[r²SCANh] K7Au5Sb4O16 in P2: calculated band gap = 2.1 eV